Calculated properties

According to RPBE on rescaled r2SCAN geometries, the interstitial-interstitial H–O complex in RuAl (ruthenium aluminide) (#221) (CsCl type structure, 108-site supercell, 3.12 Å apart, sharing no host neighbours, H beside 2 Ru and 2 Al, O beside 2 Al and 3 Ru) (remark: not checked against measurements) has a binding energy of the complex (positive if association is favoured) of -0.087 eV. At the r2SCAN meta-GGA level, an O atom (bonded to 4 In; 3.95 Å from the defect) at interstitial H (charge -1; as a hydroxyl; nearest metals Ga at 2.3 Å, Zn at 2.5 Å, In at 2.6 Å, Ga at 3.1 Å and In at 3.1 Å) in amorphous phase of In-Ga-Zn-O with 2:3:1 cation stoichiometry (remark: such values missed their lab check; a learned potential made the glass; metals trap two of the electrons, and in HSE06 such forms are almost never as stable as charge +1; includes a lasting rearrangement of the glass; the sign means little, as η is near 1) shows an oxygen-17 quadrupolar coupling C_Q of 3.38 MHz and an EFG tensor asymmetry of 0.92.